Simulation summary

a (1 0 0)-oriented Mo4W2Ta2Ti surface (C2/m, No. 12) (6.4 Å slab) was studied in HISS (remark: doubtful: it includes the strain energy of another functional's geometry), where its surface energy equals 3.63 J/m2. Within PET-MAD-S 1.6 (machine-learned potential), a (1 0 0)-oriented BiTi2Zr2Sb surface (I4mm, No. 107) (7.9 Å slab) is found to have a surface energy of 1.58 J/m2. The (010) surface of HfPTe (Immm) (11.1 Å film) was studied in MACE-MPA-0 (machine-learned potential), where its surface energy equals 0.23 J/m2. Within HSE06, the (11-20) surface of Y3AsS2 (P-3m1) (5.9 Å film) (remark: doubtful: it includes the strain energy of another functional's geometry) is found to have a surface energy of 1.19 J/m2. a (10-10)-oriented Y2Mg4Ca3 surface (P-3m1, No. 164) (9.5 Å slab) was studied in PBEsol, where its surface energy equals 0.88 J/m2. Within PET-OMat-S (machine-learned potential), a (11-20)-oriented IrB3 surface (P63/mmc, No. 194) (7.3 Å slab) is found to have a surface energy of 2.14 J/m2. a (0 1 0)-oriented Zn3MgSSe3 surface (Cm, No. 8) (4.0 Å slab) was studied in PET-OMAD-S (machine-learned potential), where its surface energy equals 0.36 J/m2. Within HSE06, a (11-20)-oriented MoW2Ta3 surface (P3m1, No. 156) (6.8 Å slab) (remark: doubtful: it includes the strain energy of another functional's geometry) is found to have a surface energy of 3.13 J/m2. The (11-20) surface of LiBa2AgP2 (P-6m2) (6.7 Å film) was studied in r2SCAN+D3(BJ)-ATM+SOC (remark: doubtful: it includes the strain energy of another functional's geometry), where its surface energy equals 0.93 J/m2. Within PBEsol, the (001) surface of Mo3Pd2N (P4132) (5.1 Å film) is found to have a surface energy of 3.00 J/m2. a (10-10)-oriented Al2O3 surface (P63/mmc, No. 194) (5.2 Å slab) was studied in HSE06, where its surface energy equals 1.28 J/m2. As measured, Al2O3 (phase not stated) has a mean surface energy of 0.905 J/m² (polycrystal). Within SevenNet-l3i5 (machine-learned potential), a (10-10)-oriented GaSc3O surface (P63/mmc, No. 194) (21.0 Å slab) is found to have a surface energy of 1.09 J/m2. Within LDA, a (1 0 0)-oriented GaNi2Ge2 surface (Pmmn, No. 59) (8.0 Å slab) (remark: doubtful: it includes the strain energy of another functional's geometry) is found to have a surface energy of 1.13 J/m2. Within LDA, the (100) surface of Mg5S4Se (I4/mmm) (5.6 Å film) is found to have a surface energy of 1.17 J/m2. a (1 0 0)-oriented OsCeSi3 surface (I4mm, No. 107) (10.4 Å slab) was studied in PET-OMat-S (machine-learned potential), where its surface energy equals 1.41 J/m2. a (1 0 0)-oriented Sc3SeS2 surface (Immm, No. 71) (7.4 Å slab) was studied in PET-OMat-S (machine-learned potential), where its surface energy equals 0.90 J/m2.